Computed values

Crystal & Functional & Remark & Result \\
\hline
breakdown of CCC already adsorbed on ruthenium (101̄1) into C2* and adsorbed C & harmonic transition-state theory on rev-vdW-DF2 & this method missed its lab check on barriers & log10 of the forward rate constant in s⁻¹ (200 °C) 4.5; log10 of the forward rate constant in s⁻¹ (300 °C) 6.1; log10 of the forward rate constant in s⁻¹ (400 °C) 7.1; log10 of the backward rate constant in s⁻¹ (300 °C, per site at unit coverages) 0.0 \\
the reaction MoO2(CH3)F* + H* → MoO2F* + CH4* on Mo(110) & harmonic transition-state theory on r2SCAN+rVV10//rev-vdW-DF2 & the same calculation in rev-vdW-DF2 missed its lab check on barriers; the saddle is only one stage's, and another may be higher; DFT didn't follow the whole path & log10 of the forward rate constant in s⁻¹ (200 °C, per site at unit coverages) 4.6; log10 of the forward rate constant in s⁻¹ (300 °C, per site at unit coverages) 6.2; log10 of the forward rate constant in s⁻¹ (400 °C, per site at unit coverages) 7.4; log10 of the backward rate constant in s⁻¹ (300 °C, per site at unit coverages) 6.2 \\